β-Si3N4(0001) with 6.0 NH2 and 6.0 NH per nm², band of the N-H stretch of weakly hydrogen-bonded NH2 bonded to Hf and Si (one mode per cell) at the reacting site before the step N-HfCl3* + NH3 → N-HfCl2(NH2)* + HCl (earlier: HfCl4 binds at N-H and loses Cl as HCl), 1.5 nm² cell
functional: r2SCAN+rVV10
d_avg of the bonds involved in the stretching mode: 1.026 Å
Cartesian IFC between the bonded atoms in the bond direction: 36.2 eV/Å²
dHB(H···Cl): 2.21 Å

beta-Ga2O3, Na-on-Ga substitution, q = -2 defects on Ga(oct) sites at 1E20/cm³, excl. free-carrier scattering
functional: PBEsol (partly with r2SCAN force constants) + T-matrix and Boltzmann transport
remark: the same calculation in r2SCAN missed its lab check on dopants that give free carriers; the defect's scattering is probably a little low
mean phonon scattering rate at 1.5 THz due solely to defect-induced IFC changes: 2.0 ns⁻¹
mean phonon scattering rate at 2 THz due solely to defect-induced IFC changes: 9.0 ns⁻¹
mean phonon scattering rate at 3 THz due solely to defect-induced IFC changes: 70 ns⁻¹
mean phonon scattering rate at 4 THz due solely to defect-induced IFC changes: 74 ns⁻¹
mean phonon scattering rate at 6 THz due solely to defect-induced IFC changes: 76 ns⁻¹

diamond cubic Si (Fd-3m, No. 227), interstitial vanadium, charge state +2, 3 unpaired electrons, free-carrier scattering neglected, defect concentration 1 × 10²⁰ cm⁻³
functional: r2SCAN + T-matrix and Boltzmann transport
remark: this method missed its lab check on dopants that give free carriers; leaves out scattering by the defect's spin or reorientation
phonon heat conductivity at a temperature of 200 K: 148 W/(m K)
phonon heat conductivity at a temperature of 400 K: 74.6 W/(m K)
phonon heat conductivity at a temperature of 600 K: 51.1 W/(m K)

bare Ru(0001) surface, reaction triazole → C2H3N3* (with its ring open; triazole = 1,2,4-triazole), supercell area of 1.01 nm²
functional: RPBE//r2SCAN+rVV10
remark: r2SCAN+rVV10 missed its lab check on barriers
surface reaction barrier starting from the adsorbed state: 0.48 eV
TS energy relative to separated reactants: 0.66 eV

AlH3(N(CH3)3)* on mixed Al/Co-terminated CoAl(110)
functional: rev-vdW-DF2
ΔZPVE on adsorption: 0.03 eV
Bader charge on the adsorbate (net): 0.44 e
ΔΦ_ads at an area of 0.91 nm² per adsorbate: -1.69 eV
ω_max of the adsorbate (harmonic): 3044 1/cm

amorphous In-Ga-Zn oxide (In:Ga:Zn = 2:1:1), In atom (neighbours O at 2.06, 2.16, 2.17 and 2.21 Å; H at 1.78 Å; nearest metal Zn at 3.09 Å; 1.78 Å from the defect) at interstitial H (charge -1; as H on metal; nearest metals In at 1.8 Å, In at 2.3 Å, Zn at 2.4 Å, Zn at 3.0 Å and Zn at 3.1 Å)
functional: DFT-r2SCAN
remark: not checked against measurements; a learned potential made the glass; usually not the lowest form at this charge; without the cell's charged background, about 0.2 eV higher per unit of positive charge; with the core hole its sign may differ
initial-state In 1s core-level binding energy shift relative to the In average in the defect-free film: 0.12 eV
In 1s BE shift (initial state only, same atom, defective minus pristine): -0.32 eV

amorphous In-Ga mixed oxide with a molar In-to-Ga ratio of 1:2, Ga atom (bonded to 5 O; 3.39 Å from the defect) at interstitial H (charge -1; as a hydroxyl; nearest metals In at 2.6 Å, In at 2.8 Å, Ga at 2.9 Å, Ga at 3.0 Å and Ga at 3.4 Å)
functional: DFT-r2SCAN
remark: not checked against measurements; a learned potential made the glass; metals trap two of the electrons, and in HSE06 such forms are almost never as stable as charge +1; without the cell's charged background, about 0.2 eV higher per unit of positive charge; with the core hole its sign may differ
initial-state Ga 1s core-level binding energy shift relative to the Ga average in the defect-free film: 0.16 eV
Ga 1s BE shift (initial state only, same atom, defective minus pristine): 0.00 eV

a-In–Ga–Zn–O with cation ratio In:Ga:Zn = 3:1:2, O atom (bonded to 4 In; 3.30 Å from the defect) at interstitial H (charge +1; as a hydroxyl; nearest metals Zn at 2.3 Å, Zn at 2.5 Å, Zn at 2.5 Å, In at 2.6 Å and In at 2.7 Å)
functional: LAK on r2SCAN geometries
remark: such values missed their lab check; a learned potential made the glass; the sign means little, as η is near 1
electric quadrupole coupling constant C_Q of the O-17 nucleus: -0.94 MHz

CsGa7 (R-3m, No. 166), r²SCAN geometry
functional: r2SCAN + spin-orbit coupling
product of bulk resistivity and electron mean free path for current along a, with constant mean free path: 35.7 ×10⁻¹⁶ Ω m²
ρ₀λ product along c (constant mean free path approximation): 202 ×10⁻¹⁶ Ω m²
ρ×λ figure of merit (constant mean free path, from the isotropic average of the conductivity tensor): 49.2 ×10⁻¹⁶ Ω m²

BPSG dielectric containing three boron and two phosphorus atoms per 14 silicon atoms (represented by Si28B6P4O75), reaction Si-O + H2O → Si-OH + H-O of one molecule with one Si-O bond, representative scissile bond of 1.64 Å, attacked Si center 4-fold coordinated by O, departing O 2-fold by Si with a bond angle of 128°
functional: r2SCAN+rVV10
remark: the glass is a bond-switching model; a higher saddle may lie on the way
ΔE_ZPE at the TS (vs. free gas + empty glass): 0.03 eV

tetragonal (P42/nmc) ZrO2 with Sc on 6.25% of the cation sites and Nb on 6.25% of the cation sites, stress-free, one quasi-random Zr28Sc2Nb2O64 cell
functional: DFT-PBEsol
remark: the same calculation in r2SCAN+rVV10 missed its lab check
average clamped static dielectric constant: 56.5
minimum principal static dielectric constant (clamped, constant strain): 20.0
ε2^S (static, ε1^S ≤ ε2^S ≤ ε3^S, principal values): 73.6
largest principal low-frequency dielectric constant, clamped (fixed strain): 75.9

non-crystalline SiO2, reaction Si-O + H2O → Si-OH + H-O of one molecule with one Si-O bond, post-reaction structure for one scissile bond (1.61 Å, chosen for a low TS), attacked Si center bound to 4 O, leaving-group O to 2 Si at 132° to the scissile bond
functional: r2SCAN+rVV10
remark: a learned potential made the glass
distance between the attacked Si and the leaving O: 2.60 Å
interatomic distance from the attacked Si center to the O of the reacting molecule: 1.63 Å
distance between the attacking molecule's oxygen and the transferring hydrogen: 2.41 Å
interatomic distance between the departing O and the migrating H: 0.97 Å